Crystal & Symmetry & System & Theory & Result & measured \\
\hline
NaSbF$_6$ & R-3, No. 148 & - & r²SCAN & compression modulus 9 GPa & - \\
LaLuSc$_2$O$_6$ & P2$_1$/m, No. 11 & - & r²SCAN & magnetic moment per atom 0.00 Bohr magnetons per atom & - \\
Co$_2$(PO$_4$)F & I4$_1$/amd, No. 141 & element: Co & r²SCAN+U+V & mean Hubbard parameter U from r2SCAN linear-response calculations 7.03 eV; average intersite interaction V with the ligands from r2SCAN linear-response theory 1.00 eV & - \\
AuV$_2$S$_4$ & Imm2, No. 44 & - & r²SCAN & rigidity modulus 30 GPa; tensile modulus 76 GPa & - \\
CsI & Fm-3m, No. 225 & - & HSE & calculated E$_g$ (direct) 4.86 eV; D$_{calc}$ 3.61 g/cm^3 & CsI (Pm-3m): band gap = 6.2 eV, density = 4.526 g/cm³ (given as specific gravity) \\
RbYO$_2$ & R-3m, No. 166 & - & r²SCAN+rVV10 & D$_{calc}$ 5.08 g/cm^3; decomposition energy (negative if stable) -133 meV atom⁻¹; E$_{coh}$ 5.74 eV per atom & - \\
BaHgF$_4$ & I4$_1$/amd, No. 141 & - & r²SCAN+rVV10 & E$_{form}$ -2.90 eV per atom & - \\
Cs2CuInBr6 & Fm-3m & - & HSEsol & magnetic moment per atom 0.00 Bohr magnetons per atom & - \\